First-principles data

1. scheelite-type NaO₄I (001) surface, 8.5 Å film: PET-OMat-S (machine-learned potential) surface energy 0.15 J/m2
2. HfTiB4 (P6/mmm), V substituting for Ti, 1 in 4: DFT (r2SCAN) density of states within about 0.4 eV of the Fermi level 0.175 states/eV per atom
3. ε-Ti2N (P42/mnm), (001) surface, 9.1 Å film: DFT (r2SCAN) surface energy 2.92 J/m2
4. HfCoNiSi2 (C2/m): TPSS density of states within about 0.4 eV of the Fermi level 0.631 states/eV per atom
5. 4H-germanium (0001) surface (No. 194), 13.2 Å film, hydrogen-capped: hybrid DFT (HSE06) calculated band gap 0.93 eV
6. BAlN2 (Pmn21), (100) surface, 4.2 Å film: DFT (PBEsol) ionization potential 5.29 eV
7. ordered KO₃Br₀.₅Cl₀.₅ (No. 160): r²SCAN+D3(BJ)-ATM hole mass (harmonic mean over directions) 1.953 m_e, highest zone-centre vibration of the computed cell 942.7 cm⁻¹, energy of mixing from KO3Br and KO3Cl in the R3m structure 7.195 meV/atom
8. HfTaCN (R3m), (11-20) surface, 6.3 Å film: DFT (PBEsol) work function 3.76 eV
9. AuPt₃ (001) surface (No. 15), 6.9 Å film: PW91 density of states within about 0.2 eV of the Fermi level 1.552 states/eV per atom
10. platinum (Pt), (111)-oriented film, about 14 Å thick, with Au for the outermost Pt: DFT (PBEsol) work function 5.46 eV
11. In₃Ag₅ (112̄0) surface (No. 164), 7.8 Å film: DFT (PBE) work function 4.07 eV
12. Cu₈O₂SeS (No. 216): LDA+U hole mass (harmonic mean over directions) 0.510 m_e
13. In₂CuAu₃ (110) surface (No. 99), 10.0 Å film: DFT (PBEsol) density of states within about 0.2 eV of the Fermi level 0.337 states/eV per atom
14. InSc₂N₃ (101̄0) surface (No. 164), 11.2 Å film: DFT (PBEsol) mean distance to the nearest neighbour 2.118 Å, distance between the film's outermost nuclei 10.05 Å, shortest distance between two atoms 1.986 Å
15. BAlAsSb (No. 25), neutral B vacancy, 32-atom cell: DFT (PBEsol) mean outward shift of the defect site's first shell of neighbours -0.067 Å, largest shift of a host atom 0.349 Å
16. SnZrS₂Se₂ (No. 10), atomically thin sheet, 1 layer: DFT-LDA (remark: doubtful) density of states within about 0.2 eV of the Fermi level 0.168 states/eV per atom
17. GeSb₂Se₂Te₂, neutral Ge-on-Se antisite (next to 3 Sb) in a sheet, 28-atom cell, from the pure elements: PET-OMAD-S (machine-learned potential) formation energy 1.16 eV
18. NiCo₂Fe₂ (001) surface (No. 12), 16.4 Å film: vdW-DF-C09 work function 3.96 eV
19. ReWO₆ (No. 123), neutral Re vacancy, 32-atom cell: DFT (PBE) (remark: doubtful) density of states within about 0.4 eV of the Fermi level 0.442 states/eV per atom
20. AlPS₃, atomically thin sheet: vdW-DF2 calculated band gap 0.00 eV
21. Zn₂C (No. 58), Co-on-Zn substitution, 1 in 16: DFT (PBEsol) density of states within about 0.4 eV of the Fermi level 0.202 states/eV per atom
22. niobium disilicide (NbSi₂), (0001)-oriented film, about 9 Å thick, with Mo for the outermost Nb: DFT-LDA density of states within about 0.2 eV of the Fermi level 0.627 states/eV per atom
23. ordered Sn₀.₅Ge₀.₅ (100) surface (No. 69), 11.0 Å film: SevenNet-0 (machine-learned potential) surface energy 0.23 J/m2
24. AgInS2 (P3m1), (11-20) surface, 8.2 Å film: DFT (PBEsol) calculated band gap 0.90 eV [lab value: bulk AgInS2 (chalcopyrite, I-42d): band gap 1.87 eV (300 K)]
25. Cd₃S₂Se (No. 156), neutral interstitial S, 36-atom cell, from the pure elements: DFT (PBEsol) formation energy 1.39 eV
26. ordered TaAs₀.₅P₀.₅ (No. 44), Se-on-P substitution, 1 in 9: rev-vdW-DF2 (remark: doubtful: the average over energy may be far from the value at the Fermi level itself, and can even change the other way) density of states within about 0.4 eV of the Fermi level 0.213 states/eV per atom
27. ordered Si₂.₅Ge₁.₅C (No. 5), neutral Si vacancy (site 2 of 3), 30-atom cell: DFT (r2SCAN) calculated gap between filled and empty levels 0.000 eV
28. Pt₂HfS₆ (No. 162), atomically thin sheet, 1 layer: DFT (PBEsol) electron affinity 4.57 eV
29. rutile hafnium(IV) oxide (001) surface (No. 136), 6.4 Å film: DFT (r2SCAN) electron affinity 1.83 eV [lab value: HfO2 (phase not stated): electron affinity 2.5 eV]
30. pyrite palladium diselenide, Cu-on-Pd substitution, 12.5% Cu: DFT-LDA lattice constant a 6.089 Å, mean distance from the doped site to its 6 nearest neighbours 2.516 Å, change in volume per atom -0.694 %
31. ordered Cs₀.₅Rb₀.₅BaI₃ (No. 31): HSE06@PBE calculated band gap 4.58 eV
32. CdPbCs₂Br₂Cl₄ (No. 123): HSE06@PBE calculated band gap 2.72 eV